| crystal | space group | system | theory | remark | result |
|---|---|---|---|---|---|
| interstitial H at the Σ5 (310)[001] symmetric tilt grain boundary in fcc Cu | - | one H atom per 0.20 nm² of boundary, pulled along its normal at 0 K with the lateral lattice held, 40-site bicrystal 3.6 Å across at its narrowest with boundaries 12 Å apart, strain counted from the clean bicrystal's length, tension positive | PBEsol | - | normal component of stress at 0% extension -1.4 GPa; normal component of stress at 3% extension 4.3 GPa; normal component of stress at 6% extension 8.4 GPa; normal component of stress at 9% extension 12.2 GPa; normal component of stress at 12% extension 15.3 GPa; normal component of stress at 15% extension 17.2 GPa |
| Rh | Fm3̄m, cubic | (111) cleavage with W replacing Rh atoms at the fracture plane, Γ_W = 4.0 nm⁻² (1 per 4 primitive 2D cells), cell charge q = 0, cleaved between atomic planes spaced by 2.19 Å | RPBE on rescaled r2SCAN geometries | not checked against measurements; may be of another magnetic state | W_sep(with W) − W_sep(pure) per W atom for rigid cleavage 0.81 eV; maximum traction under rigid separation (estimated at the r2SCAN peak-traction opening) 32.7 GPa; relative change in cohesive strength vs. the pure crystal (estimated at the r2SCAN peak-stress separation) 9.7 % |
| amorphous MgSiO₃ network | - | reaction Mg-O + H2 → Mg-H + H-O of one molecule with one Mg-O bond, reaction at one typical 2.21 Å bond, where the attacked Mg has 5 O ligands and the departing O binds 2 Si and 1 Mg at 90° and 120° to that bond | r2SCAN+rVV10 | barely checked against measurements; a learned potential made the glass; other bonds change too; probably about 0.2 eV too low, to judge by coupled cluster on molecules; the search is unsure in glasses with a metal; the highest of 2 saddles | E(TS) − E(free molecule) − E(empty glass) 2.58 eV; ETS − E(lowest state of the molecule beside the bond) 2.65 eV |
| polar orthorhombic (Pca21) HfO2 with Y on 12.5% of the cation sites and compensating vacancies on 3.12% of the O sites, with the dopants filling adjacent cation planes in turn, normal to the polar phase's b axis | - | stress-free, Hf28Y4O62 cell, single domain, axis 1 the long one and 3 along the polarization as counted from fluorite | HSE06 | not checked against measurements | elastic modulus C11 343 GPa; elastic modulus C22 391 GPa; elastic modulus C33 391 GPa; elastic modulus C23 124 GPa; elastic modulus C13 99 GPa; elastic modulus C12 129 GPa |
| monoclinic HfO₂ | - | C–Zr complex (C_O–Zr_Hf), charge +1, spin 1/2, on the O site with 3 Hf at a mean 2.08 Å, about C1 symmetry, nucleus: O with 3 Hf at 2.04 to 2.10 Å, 2.75 Å from the atom with the most spin | HSE06 | - | Fermi contact hyperfine coupling a_iso of ¹⁷O -11.3 MHz; A_dip(¹⁷O) (A∥ = A_iso + 2A_dip) -4.41 MHz; quadrupolar coupling constant χ of oxygen-17 -0.90 MHz; quadrupole asymmetry parameter 0.89; atomic spin population (Voronoi partitioning) 0.028 electrons; s-orbital spin population in the atom's PAW sphere 0.001 electrons |
| hexagonal La₂O₃ | - | F–Si complex (F_O–Si_La), charge +2, on the O site with 6 La at 2.73 Å, atom: Si with 4 O at 1.65 to 1.68 Å, part of the defect | r2SCAN | - | ground-state q_Bader(Si) 3.15 e |
| Co(acac)3 adsorbed on Co/Si-terminated CoSi(100) precovered with 20.5 Co per nm² | - | 1.56 nm² cell, acac: acetylacetonate | optB88-vdW//rev-vdW-DF2 | the same calculation in rev-vdW-DF2 missed its lab check on clean surfaces | adsorption energy (negative values indicate binding) -2.81 eV; ΔΔE_ads vs. clean surface (positive = weaker binding) -0.49 eV |
| CH₃CH₂OH(a) → CH₂CH₂OH(a) + H(a) on the Ir(111) surface with a preadsorbed chlorine density of 7.8 atoms/nm² | - | periodic surface cell of 1.03 square nanometres | optB88-vdW//rev-vdW-DF2 | not checked against measurements; the layer rearranges into a higher form than its reference, and a lower one may exist; the search may have missed a lower arrangement of the layer | ΔrE for separately adsorbed species 0.96 eV |